With QSGW, we obtain for ZnInAsSe in R3m a calculated band gap of 1.49 eV.
Calculations on Zn₃Te₂Se in Cc, no. 9 with r²SCAN (remark: no self-trapped carrier was found) yield a hole self-trapping energy of 0.00 eV.
Calculations on half-Heusler ScPtSb in F-43m with r²SCAN yield a ΔH_f of -1.31 eV/atom.
With r²SCAN, we obtain for RhPd₂ in I4/mmm, no. 139 a volumetric mass density of 11.87 g/cm3, an E_compound − E_competing phases of 50 meV per atom, an energy of cohesion of 4.50 eV/atom and a density of states at the Fermi level of 0.75 per eV per atom.